First-principles data

Within HSE06 on r2SCAN geometries, an O atom (bonded to 3 Ga; 2.88 Å from the defect) at an O vacancy holding two H (charge 0; as two H on metals; the missing O was bonded to 2 Ga and 1 Zn; nearest metals Ga at 1.7 Å, Zn at 1.8 Å, Ga at 2.1 Å, Ga at 3.0 Å and Ga at 3.3 Å) in a-Ga-Zn-O (cation ratio Ga:Zn = 2:1) (remark: such values missed their lab check; a learned potential made the glass) is found to have a ¹⁷O NMR quadrupolar coupling parameter C_Q of 4.32 MHz.
aqueous [Hg(C5H7O2)(H2O)3]⁺ (roughly seesaw, singlet, ligand bound by 1 C; ligand, in any protonation state: acetylacetonate) was studied in ωB97M-V/SMD//B3LYP-D4 with 12 explicit outer waters, where its net IAO charge on the outer-sphere waters equals 0.11 e.
a substrate-free ZrO2 film with a thickness of 6 cation layers, cut parallel to the (100) plane of the polar Pca21 crystal (polar along c, 1×2 lateral cell, bare faces, Ta–N co-doping (1 Ta for Zr, 1 N for O) per 51 Å², at the outermost cation layer) was studied in one-shot HSE06 on r2SCAN+rVV10 orbitals and geometries (remark: not checked against measurements), where its Ta substitution energy, monoclinic TaON in, monoclinic ZrO2 out equals -0.034 eV per Ta.
Substitutional Pb on the Si site in beta-silicon nitride (charge -1, spin 1/2, about Cs symmetry, nucleus: Si with 4 N at 1.66 to 1.77 Å, 3.08 Å from the atom with the most spin, mean of 2 alike) was studied in r2SCAN on HSE06 geometries (remark: this charge is never the stable one), where its ∫(ρ↑ − ρ↓) dV over the atom's Voronoi cell equals 0.006 electrons.
Within PBEsol + Landauer transport, Mg at the Σ3 (110) twist grain boundary in bcc Mo (substituting for Mo, 1.19 solute atoms per nm²) (remark: the same calculation in r2SCAN missed its lab check on pure metals' clean boundaries; the solute hardly binds there; the solute's site lies off the boundary plane; may not be converged) is found to have a solute-induced increase in specific grain boundary resistance of 0.11 fΩ m², an areal resistance of 0.851 fΩ m², a mean electron reflectivity of 50.5 % and a ballistic Landauer conductance per unit area of 0.5930 ×10¹⁵ S/m².
As vacancy close to the GaAs(110)/HfO2 interface (depth 7.1 Å into GaAs from interface 1 (top GaAs(110)/HfO2 interface), bonded to 4 Ga) was studied in HISS (remark: one site in one model; the defect moves or rebonds away from this site; the same calculation in HSE06 missed its lab check), where its effective U for charge state -1 equals 0.58 eV and its effective U for charge state -2 equals -0.72 eV.
Within PBEsol, randomly placed Ta atoms on Al sites in RuAl (Pm-3m) (2.8 per 100 lattice sites, or 6% of the Al sites) is found to have a smallest nearest-neighbour separation between tantalum atoms of 3.10 Å, a smallest separation between any tantalum atom and its nearest aluminum neighbour of 2.91 Å, a smallest separation between any tantalum atom and its nearest ruthenium neighbour of 2.57 Å, a smallest nearest-neighbour separation between aluminum atoms of 2.92 Å, a smallest separation between any aluminum atom and its nearest ruthenium neighbour of 2.55 Å and a smallest nearest-neighbour separation between ruthenium atoms of 2.92 Å.
aqueous-phase [La(NO3)(OH)(H2O)6]+ (distorted dodecahedral, singlet, ligand bound by 1 O; ligand, in any protonation state: nitrate) was studied in ωB97M-V/SMD//B3LYP-D4 with no outer waters, where its La partial atomic charge (IAO) equals 1.73 e, its NO3 ligand group charge from intrinsic atomic orbital analysis equals -0.75 e, its ⟨q_IAO⟩ of the H₂O ligands equals 0.11 e, its net IAO charge on coordinated hydroxide equals -0.61 e and its IAO charge on the most positive H equals 0.429 e.
A surface As atom (bonded to H and 3 Ga; 0.3 Å below the adsorbate-free surface's top heavy atom) beside the adsorbed product of the step NH3 → NH2* + H* (NH3 dissociates at a bond to H) on pristine GaAs (110) facet (adsorbed at a surface density of 0.74 × 10¹⁴ per cm²) was studied in PBEsol ΔSCF on r2SCAN+rVV10 geometries (remark: its lab check passed, but had no case like this; the product may have lower forms), where its EB(As 3d5/2) − EB(substrate As 3d5/2) equals 0.53 eV.
An ordered monolayer of the thiol C8H18S (R-SH → RS* + ½ H2, R = octyl) on bare CoSi2(111), ending in a Si-Co-Si trilayer was studied in rev-vdW-DF2 (remark: not checked against measurements; a small difference, which magnifies errors), where its differential reaction energy per molecule from 3.28 to 4.10 molecules/nm² (negative = favorable) equals -1.4 eV and its differential reaction energy per molecule from 4.10 to 5.47 molecules/nm² (negative = favorable) equals 0.7 eV.
Within LAK ΔSCF on r2SCAN geometries, an O atom (of a hydroxyl; neighbours Zn at 1.98 Å (which has 4 O), Zn at 2.10 Å (3 O), In at 2.44 Å (5 O); H at 0.976 Å; 0.98 Å from the defect) at two interstitial H from a split H2 (charge 0; as one H on metal and a hydroxyl; the metals nearest to either H are In at 1.7 Å, Zn at 2.4 Å, Zn at 2.4 Å, In at 2.8 Å and Zn at 3.4 Å) in underdense amorphous InGaZnO4 of density 4.75 g/cm³ (remark: a learned potential made the glass; the structure isn't a minimum in HSE06) is found to have a ΔEB(O 1s) with respect to the pristine-film O average of 1.84 eV.
An In atom (neighbours O at 2.08, 2.08, 2.12, 2.16 and 2.23 Å; nearest metal Ga at 3.08 Å; 2.07 Å from the defect) at an O vacancy (charge +2; the missing O was bonded to 2 In and 1 Ga; nearest metals In at 2.1 Å, In at 2.4 Å, Ga at 2.8 Å, Ga at 3.1 Å and Zn at 3.3 Å) in amorphous In-Ga-Zn oxide (In:Ga:Zn = 2:3:1) was studied in HSE06 ΔSCF on r2SCAN geometries (remark: not checked against measurements; a learned potential made the glass; includes a lasting rearrangement of the glass; without the cell's charged background, about 0.2 eV higher per unit of positive charge), where its ΔEB(In 3d) with respect to the pristine-film In average equals 0.22 eV.
Within r2SCAN+rVV10 on r2SCAN geometries, an extra Sc atom in hydrogenated amorphous silicon carbide (SiC:H) with 42% H (charge 0, mean over cells' lowest sites) (remark: not checked against measurements; the glass is a bond-switching model; charge or spin leaves the guest in some cells) is found to have a solution energy referenced to bulk Sc of 0.07 eV and an insertion energy relative to an isolated Sc atom of -4.12 eV.
Within r2SCAN on HSE06 geometries, substitutional Ru on the Al site in aluminum nitride (charge +2, spin 1/2, about Cs symmetry, nucleus: N with 3 Al at 1.95 to 1.96 Å and 1 Ru at 1.96 Å, 1.96 Å from the atom with the most spin) (remark: in a test radical the isotropic part was over 25% off the all-electron value) is found to have an a_iso(¹⁴N) of 2.73 MHz and a dipolar hyperfine coupling T of ¹⁴N (A∥ = A_iso + 2T) of 4.09 MHz.
perovskite SrZrO3 with 2 K for Sr and 1 O vacancy in 8 formula units (lowest arrangement found, stress-free, space group Pm) was studied in LDA (remark: not checked against measurements), where its calculated bandgap energy equals 2.92 eV.
N2 adsorbed on Ir(111) precovered with 7.8 CO per nm² (1.03 nm² cell) was studied in RPBE//rev-vdW-DF2 (remark: the same calculation in rev-vdW-DF2 missed its lab check on clean surfaces), where its E_ads (negative if bound) equals 0.57 eV and its E_ads − E_ads(clean surface), positive if weaker equals 0.74 eV.
Tungsten replacing silicon at the Shockley partial of 90° character in silicon (Fd-3m, #227) (Burgers vector 1/6⟨112⟩, line along ⟨110⟩, glide plane (111), core structure: glide set, with the double-period reconstruction, one defect per 15.4 Å of line) was studied in r2SCAN (remark: this method missed its lab check), where its binding energy to the dislocation (positive = attractive) at a Fermi level 0.07 eV above the VBM equals 0.84 eV and its binding energy to the dislocation (positive = attractive) at a Fermi level 0.59 eV above the VBM equals 1.05 eV.
the step H2O* → OH* + H* on hfac-precovered Rh(211) (1.7 hfac/nm²) (1.78 nm² cell, hfac: hexafluoroacetylacetonate) was studied in rev-vdW-DF2 (remark: this method missed its lab check on clean surfaces' barriers; the layer has a lower arrangement that the search missed; counts from the reactant's rearranged layer; the search may have missed a lower arrangement of the layer; any barrier to entering the layer is left out), where its transition-state energy referenced to the vapour-phase reactant equals 0.03 eV.
An O atom (of a hydroxyl; neighbours In at 2.15 Å (which has 6 O), In at 2.16 Å (6 O); H at 0.969 Å; 0.97 Å from the defect) at interstitial H (charge +1; as a hydroxyl; nearest metals In at 2.5 Å, In at 2.6 Å, In at 2.8 Å, Ga at 2.9 Å and In at 3.0 Å) in a-In-Ga-O (cation ratio In:Ga = 2:1) was studied in r2SCAN with half a core hole (remark: such values missed their lab check; a learned potential made the glass; includes a lasting rearrangement of the glass), where its shift in the O K-edge absorption threshold with respect to the same atom without the defect equals 1.43 eV and its O K-edge absorption centroid shift relative to the same atom without the defect equals 0.75 eV.
Within r2SCAN, interstitial B in divanadium nitride (P-31m, #162) (other low-energy B position, 6 V + 2 N coordination, distance to nearest ideal V site 1.96 Å) is found to have a d_min(B-V) of 2.03 Å and a d_min(B-N) of 2.40 Å.
Within HSE06, substitutional Sn on the Ti site in anatase titanium dioxide (M_tot = 1 μ_B at q = +1, M_tot = 0 μ_B at q = 0) (remark: such barriers missed their lab check, and real ones can be far lower) is found to have a classical electron-capture energy barrier from the crossing of the configuration-coordinate curves, initial charge +1 of 0.62 eV.
An ordered monolayer of the amine C12H27N (R-NH2 → RNH2*, R = dodecyl) on uncoated rutile-phase GeO2(110) (4.2 molecules/nm², 3 per cell) was studied in rev-vdW-DF2 (remark: this kind of calculation missed its lab check; sensitive to the slab's thickness; not every molecule is bonded to the surface), where its film thickness from the topmost atom of the uncoated substrate to the topmost atom of the monolayer, ignoring hydrogen equals 12.7 Å.
Within LAK on r2SCAN geometries, AlP:Zn (F-43m, [Zn] = 1.5×10²¹ cm⁻³, 6.25% of the Al sublattice) (neutral dopants in a periodic supercell, undoped r2SCAN lattice parameters, without SOC) (remark: not checked against measurements) is found to have a no. of itinerant holes per dopant atom of 1.
the aqueous cleavage of the Ti-N bond of Ti(OOH)(OH)2-NHTi(OH)3 (a cluster model of titanium nitride in peroxide) by H2O2 (keeping its O-O bond) (plus 3 explicit H2O, etchant conc. 1 M, route beginning with attachment of the incoming group to the metal) was studied in ωB97M-V/C-PCM//B3LYP-D4 (remark: this method missed its lab check; includes the metal's uptake of water; the metal may hold too few waters; forms with a further bridge, which can be much lower, were left out), where its G(product complex) − G(separated reactants) at 25 °C equals -116.3 kJ mol⁻¹.